Computed values

(100) tetragonal SrPtGe₃ surface (space group No. 107), film 4.5 angstroms in thickness by rVV10 => computed band gap 0.0 eV; vs observed: bulk SrPtGe3 (BaNiSn3 type, I4mm): band gap = 0 eV (a metal, no gap)
(110) cubic MgPd₂Sb surface (space group No. 225), film 11.4 angstroms in thickness by GGA-PBEsol => surface energy 0.9 J/m2
monoclinic TiNi₂Te₃ (space group No. 11) by HSEsol => density of states within about 0.4 eV of the Fermi level 0.528 states/eV per atom
KAg2 (space group P63/mmc), (10-10) surface, 5.0 Å film by PET-MAD-S 1.6 (machine-learned potential) => surface energy 0.3 J/m2
hexagonal CrSnO₂ (space group No. 194), neutral Crᵢ center, 32-atom host supercell by LDA => density of states within about 0.4 eV of the Fermi level 0.210 states/eV per atom, spin polarisation near the Fermi level 12.77 %, net spin moment of the cell 26.83 μB, largest spin moment on one atom 3.179 μB
orthorhombic Cs₄AgI₃ (space group No. 65), Te_I center (site 2 of 2), 1 of 12 replaced by r²SCAN => lattice constant a 10.99 Å, lattice constant b 15.50 Å, lattice constant c 5.489 Å, mean distance from the doped site to its 6 nearest neighbours 3.851 Å, change in volume per atom 0.137 %
tetragonal Zn₃Se₂Te (space group No. 119) by GGA-PBEsol => computed band gap 1.0 eV
monoclinic Lu₄S₅O₃ (space group No. 8) by r²SCAN => formation energy -2.3 eV/atom
tetragonal Y₂BiO₂ (space group No. 139), Ga_Bi center, 1 of 5 replaced by PET-OMAD-S (machine-learned potential) => substitution energy 1.2 eV
orthorhombic Ti₂Pd₂InSb (space group No. 43), Cd_In center, 1 of 4 replaced by r²SCAN => net spin moment of the cell 0.999 μB, largest spin moment on one atom 0.253 μB
SiSn (space group Pmm2), neutral Si vacancy (site 3 of 6), 24-atom cell, Si-rich by HSE (remark: doubtful: it includes the strain energy of another functional's geometry) => formation energy 1.0 eV
(110) cubic LiCaCoH₆ surface (space group No. 216), film 7.1 angstroms in thickness by HSE => computed smallest direct gap 4.401 eV
orthorhombic Cs₄Au₂AsP (space group No. 38) by r2SCAN+D3(BJ) (remark: doubtful: it includes the strain energy of another functional's geometry) => formation energy -0.6 eV/atom
trigonal PbZnS₂ (space group No. 156), neutral V_Pb center (4-fold site), 32-atom host supercell by DD-RSH-CAM (remark: doubtful: the moment doesn't fit the electron count, so bands are partly filled on this k-mesh) => computed widest gap near the Fermi level 0.879 eV, computed gap between filled and empty levels 0.000 eV, net spin moment of the cell 1.5 μB, largest spin moment on one atom 0.176 μB
tetragonal silicon(IV) sulfide (space group No. 122), Ni_Si center, 1 of 8 replaced by CAM-B3LYP => computed gap between filled and empty levels 3.659 eV, net spin moment of the cell 2 μB, largest spin moment on one atom 1.022 μB
(100) tetragonal NaLiTe surface (space group No. 129), film 6.7 angstroms in thickness by r²SCAN => surface energy 0.4 J/m2